Q: What does HSE give for the potassium silver aluminum sulfide KAgAl$_2$S$_4$ (space group #121)?
A: The CBM effective mass is 0.29 mₑ.

Task: estimate the r²SCAN result for the indium gallium aluminum arsenide In$_2$Ga$_5$AlAs$_8$ (space group #156) (remark: without LO-TO splitting).
Answer: highest phonon wavenumber at q = 0 (without LO–TO splitting) 371 cm⁻¹

Task: estimate the HSE result for the titanium platinum indium antimonide Ti$_2$Pt$_2$InSb (space group #122).
Answer: calculated bandgap 1.3 eV

Task: estimate the HISS result for SrCuH3 (space group Cmc21).
Answer: calculated direct band gap 2.464 eV